{"compound": "polar orthorhombic (Pca21) ZrO2 with In on 6.25% of the cation sites and compensating vacancies on 1.56% of the O sites", "system": "(111) film at 0% biaxial strain, one quasi-random Zr30In2O63 cell", "method": "r2SCAN+rVV10", "remark": "not checked against measurements", "lattice constant a [Å]": 5.276, "lattice constant b [Å]": 5.069, "lattice constant c [Å]": 5.096}
{"compound": "titanium carbide", "space_group": "Fm-3m", "system": "Cu diffusion by exchange with a vacancy, Ti-site substitutional–vacancy pair, vacancy also on the Ti site", "method": "r²SCAN", "Bader charge of Cu (in the lowest state) [e]": 0.42, "magnetic moment of Cu (in the lowest state) [μB]": 0.0, "relaxation volume (in the lowest state) [Å³]": -1.0, "shortest Cu-C distance (in the lowest state) [Å]": 2.07}
{"compound": "amorphous indium gallium zinc oxide with an atomic ratio of In:Ga:Zn = 2:1:1", "system": "Zn atom (bonded to 4 O; 3.67 Å from the defect) at interstitial H (charge +1; as a hydroxyl; nearest metals In at 2.6 Å, In at 2.8 Å, Ga at 2.8 Å, In at 2.9 Å and Ga at 3.1 Å)", "method": "HSE06 on r2SCAN geometries", "remark": "such values missed their lab check; a learned potential made the glass", "quadrupole coupling C_Q of ⁶⁷Zn [MHz]": -21.0}
{"compound": "O_i in a melt-quenched a-InGaZnO4 model, dT/dt = -270 K/ps during the quench", "system": "site whose relaxed q = 0 state is a peroxy group, bonds in Å: first O to Ga 1.95 and Zn 2.02, second O to Zn 1.95 and In 2.15", "method": "HSE06 (relaxed in HSE06)", "remark": "a learned potential made the glass; not checked against measurements, and a related check on crystals missed; one site in one model", "effective correlation energy U [eV]": -0.76}
{"compound": "the aqueous oxidation of the Si-H bond of SiH2(SiH3)-H (a cluster model of silicon) by HO2⁻", "system": "3 further explicit waters, etchant at 1 mol/L, multistep oxidation", "method": "B3LYP-D4/C-PCM", "remark": "this method missed its lab check", "Gibbs energy rise at 25 °C (between the two points that set ωB97M-V's barrier) [kJ/mol]": 82.1}
{"compound": "the aqueous half-reaction [MnO4]⁻ + H⁺ + e⁻ ⇌ [MnO3(OH)]⁻", "method": "r2SCAN-D4/SMD//B3LYP-D4 with 12 explicit outer waters", "remark": "the method's mean absolute error on like measurements is 0.30 V; a relaxation didn't converge", "standard reduction potential vs SHE [V]": 0.89}
{"compound": "monoclinic hafnium oxide", "system": "Fe atom occupying a Hf lattice site, total spin moment of 6 μB in the +2 charge state and 5 μB in the +1 charge state", "method": "HSE06", "remark": "the same atoms are lower as another defect; the spin is unsure; from an extrapolated curve; such values missed their lab check", "relaxation energy (charge +2, from the geometry of charge +1) [eV]": 0.99, "Huang Rhys factor (charge +2, from the geometry of charge +1)": 30}
{"compound": "two-atom system of uncharged K and Sr in free space", "system": "energies in the center-of-mass system, collision at zero impact parameter, lowest state found", "method": "scalar-relativistic r2SCAN", "remark": "not checked against measurements", "distance of closest approach (at 1 eV) [Å]": 2.851, "distance of closest approach (at 3 eV) [Å]": 2.294, "distance of closest approach (at 10 eV) [Å]": 1.824, "distance of closest approach (at 30 eV) [Å]": 1.458, "distance of closest approach (at 100 eV) [Å]": 1.097, "distance of closest approach (at 300 eV) [Å]": 0.815}
{"compound": "one platinum atom incorporated on the cobalt sublattice of CoSi at 4.3 Å below the Co/Si-terminated (100) face", "method": "BEEF-vdW on rescaled rev-vdW-DF2 geometries", "remark": "the same calculation in rev-vdW-DF2 missed its lab check on pure metals; the clean slab may be magnetic", "substitution energy (Pt taken from solid Pt, Co returned to ferromagnetic solid Co) [eV]": 0.67}
{"compound": "bare W(110) surface", "system": "reaction Mo(cht)(CO)3 → Mo(cht)(CO)2* + CO* (Mo(cht)(CO)3 = tricarbonyl(cycloheptatriene)molybdenum) at a full inhibitor layer of acetic acid (bound by AcOH → C2H3O2* + ½ H2; 7.4 per nm²), 1.48 nm² surface unit cell", "method": "r2SCAN+rVV10", "remark": "not checked against measurements; from a constrained structure, not a true saddle", "transition-state energy (relative to the separated reactants) [eV]": 6.11, "activation barrier (from the adsorbed state) [eV]": 6.77, "shift of the transition-state energy by the inhibitor (inhibited less uninhibited surface, each at its best site) [eV]": 12.18}
{"compound": "two-atom system of uncharged Kr and Lu in free space", "system": "energies in the center-of-mass system, collision at zero impact parameter, lowest state found", "method": "scalar-relativistic CCSD(T)", "remark": "not checked against measurements", "distance of closest approach (at 1 eV) [Å]": 2.547, "distance of closest approach (at 3 eV) [Å]": 2.179, "distance of closest approach (at 10 eV) [Å]": 1.827, "distance of closest approach (at 30 eV) [Å]": 1.513, "distance of closest approach (at 100 eV) [Å]": 1.188, "distance of closest approach (at 300 eV) [Å]": 0.923}
{"compound": "SiF3-OSO2OH dissolved in water", "system": "unreacted, with the bond to be attacked shown as a dash", "method": "ωB97M-V/SMD//B3LYP-D4", "Si-O Wiberg bond order (bond to the leaving group)": 0.69, "intrinsic atomic orbital charge on the central Si [e]": 2.18, "intrinsic atomic orbital charge on the leaving O [e]": -0.94, "HOMO energy [eV]": -12.368, "LUMO energy (may be a diffuse state) [eV]": 0.474}
{"compound": "an S vacancy near the interface of amorphous Al2O3 on monolayer MoS2", "system": "1.5 Å into the monolayer MoS2 from interface 2, at a site bonded to 3 Mo", "method": "HSE06+D3(BJ)", "remark": "one site in one model; a broken-symmetry spin state; this method missed its lab check", "isotropic Mo-95 hyperfine coupling of the atom with the most spin (charge state -1) [MHz]": 41.7}
{"compound": "gaseous Ru(EtCp)Me", "system": "name: (ethylcyclopentadienyl)(methyl)ruthenium", "method": "PBE0-D3(BJ)//ωB97X-D3(BJ)", "remark": "not checked against measurements; a ground state's spin is unsure", "adiabatic electron affinity [eV]": 0.35, "anion vertical detachment energy [eV]": 0.64}
{"compound": "amorphous In-Ga-Zn oxide (In:Ga:Zn = 1:2:1)", "system": "O atom (neighbours Ga at 1.86 Å (which has 4 O), Ga at 1.94 Å (5 O), Zn at 1.96 Å (4 O); 3.16 Å from the defect) at an O vacancy (charge +1; the missing O was bonded to 3 Ga; nearest metals Ga at 1.7 Å, Ga at 1.9 Å, Ga at 2.6 Å, Ga at 3.4 Å and Zn at 3.4 Å)", "method": "r²SCAN", "remark": "not checked against measurements; a learned potential made the glass; this form is never the stable one in HSE06", "isotropic ¹⁷O hyperfine coupling [MHz]": -35.4, "principal ¹⁷O hyperfine value (smallest in size) [MHz]": -23.2, "principal ¹⁷O hyperfine value (middle in size) [MHz]": -23.3, "principal ¹⁷O hyperfine value (largest in size) [MHz]": -59.7}
{"compound": "rearranged fluorinated wurtzite-type ZnO(10-10) with surface F, after 2-for-1 replacement of oxygen by fluorine (4.5 O replaced per nm²)", "system": "removal of one surface atom as ZnF2(g), surface unit cell of 1.34 nm²", "method": "rev-vdW-DF2//r2SCAN+rVV10", "remark": "not checked against measurements; a rebuilt layer, which a real surface needn't reach; an upper bound", "removal energy (at the easiest site found, with any ligands taken from the surface) [eV]": 2.81}
{"compound": "Ni", "space_group": "Fm-3m", "system": "in shear on (110) along [1-10], other stresses relaxed", "method": "r²SCAN", "remark": "the same calculation in PBEsol missed its lab check", "ideal shear strength (first peak of the true stress) [GPa]": 9.03}
{"compound": "CH2CHCCH2O(ads) → CHCHCCH2O(ads) + H(ads) on the Ru(10-11) surface", "method": "rev-vdW-DF2", "remark": "this method missed its lab check", "activation barrier from the adsorbed reactant [eV]": 0.27}
{"compound": "gaseous SbH2(NCO)", "system": "name: dihydrido(isocyanato)antimony", "method": "B2GP-PLYP-D3(BJ)//ωB97X-D3(BJ)", "remark": "not checked against measurements", "vertical ionization energy [eV]": 9.78, "adiabatic ionization energy [eV]": 9.38, "adiabatic electron affinity [eV]": 0.81, "anion vertical detachment energy [eV]": 2.13}
{"compound": "SiO2(101) (α-cristobalite, 4.9 single Si-OH/nm²)", "system": "ordered monolayer of the aminosilane C16H34F3NSi (O-H* + R-SiMe2(NMe2) → O-SiMe2R* + HNMe2, R = 12,12,12-trifluorododecyl), packing density 2.45 molecules/nm², 2 per supercell", "method": "rev-vdW-DF2", "number of gauche bonds in the tails [per cell]": 0, "mean number of bonds to the surface [per molecule]": 1, "mean bond length from the molecule's Si to the surface's O [Å]": 1.69}
{"compound": "gas-phase dissociation AlMe2(NH2)⁺ → AlMe(NH2)⁺ + CH3", "method": "ωB97M-V//ωB97X-D3(BJ)", "remark": "not checked against measurements", "dissociation energy at 0 K [eV]": 0.97}
{"compound": "Si_S point defect in suspended monolayer 2H-MoS2", "method": "HSE06", "remark": "a lower bound, as the guest's own compounds aren't counted; not checked against measurements", "formation energy when neutral (Mo-rich, with Si from diamond-structure Si) [eV]": 2.23, "formation energy when neutral (S-rich, with Si from diamond-structure Si) [eV]": 3.69}
{"compound": "bare CoSi2(111) slab whose topmost trilayer is Si–Co–Si", "system": "surface Si atom (bonded to 3 Co and 2 Si, and to O of the adsorbate; 0.1 Å below the adsorbate-free surface's top heavy atom) beside intact adsorbed OH, surface concentration Γ = 0.91 nm⁻²", "method": "r2SCAN on r2SCAN+rVV10 geometries", "Bader charge of Si (ground state) [e]": 1.16, "Bader charge of Si (with the core hole, counting its charge) [e]": 0.33}
{"compound": "diamond cubic silicon", "space_group": "Fd-3m", "system": "pair made of a substitutional Pt atom and an interstitial C atom, charge -1, spin 1/2, about Cs symmetry, nucleus: Si with 1 C at 1.81 Å and 3 Si at 2.34 to 2.42 Å, 1.81 Å from the atom with the most spin", "method": "r2SCAN on HSE06 geometries", "net spin on the atom (in its Voronoi cell) [electrons]": 0.004}